Calculated properties

r2SCAN+rVV10 predicts that LaCl (R-3m) has a ρ of 4.38 g/cm³, a decomposition energy ΔE_d (compound minus competing phases) of 131 meV atom⁻¹, a cohesive energy of 4.59 eV per atom and an electronic DOS g(E_F) of 0.24 per eV per atom.
DFT (r2SCAN) gives TaWRe (Cmmm) a ρ of 18.95 g/cm³, a decomposition energy ΔE_d (compound minus competing phases) of 52 meV atom⁻¹, a cohesive energy of 8.11 eV per atom and an electronic DOS g(E_F) of 0.33 per eV per atom.
DFT (r2SCAN) gives NiPt5Ga2 (I4/mmm) a shear modulus of 94.4 GPa and a Young's modulus of elasticity of 249 GPa.
DFT (r2SCAN) gives LiBiO3 (R3c) a total magnetic moment per atom of 0.0 Bohr magnetons per atom.
r2SCAN+D4 predicts that S2O3F4 (P1) has an E_form of -1.6 eV per atom.
hybrid DFT (HSE06) gives LiGaSe2 (I-42d) a total magnetic moment per atom of 0.0 Bohr magnetons per atom.
RPBE against the same mixture gives Cs2Rb2Al5F19 (P4/mmm) (compare: mixture) a RPBE energy relative to the mixture of competing phases of 45 meV atom⁻¹.
r2SCAN+D4 gives SbPH3Cl3 (P2_1/m) a ρ of 2.55 g/cm³ and a decomposition energy ΔE_d (compound minus competing phases) of 12 meV atom⁻¹.
the free ion's multiplets gives YbNiSn (Pnma) an effective magnetic moment of the free f ion at 300 K of 4.5 μB.
DFT (r2SCAN) gives GdMnGe (Pnma) a maximum local magnetic moment of 7.21 μB, a saturation magnetization of 0.00 T, a magnitude of the spin polarization at the Fermi level of 0.0 % and a lowest energy among non-FM spin configurations, referenced to FM of -108 meV per magnetic atom.
an independent-particle absorption spectrum (r2SCAN, shifted to HSE06's gap) gives SrPb2TeO6 (R-3) (gap: HSE06, wavelength: 589, thickness: 500) a computed absorption onset offset E_onset − E_g of 0.05 eV, a polarization-dependent absorption edge shift of 0.00 eV, an α(589 nm) of 0.00 per μm, a theoretical maximum solar cell efficiency for a film 500 nm thick of 0.0 %, an index of refraction n for 589 nm light of 2.19 and a Δn at 589 nm of 0.043.
r2SCAN+U gives K2Co(SeO3)2 (R-3m) a ρ of 3.98 g/cm³.